Crystal; Symmetry; Case; Method; Result
Gd₃ZrO; P4̄m2; -4.5% uniaxial deformation along [001]; MACE-MPA-0 (machine-learned potential); "maximum zone-centre vibrational frequency of the computational cell 414.6 cm-1; strain energy Es 16.12 meV/atom; uniaxial tensile stress (negative in compression) -5.009 GPa"
GeN; Pnnm; -; r2SCAN+D3(BJ); maximum zone-centre vibrational frequency of the computational cell 877.6 cm-1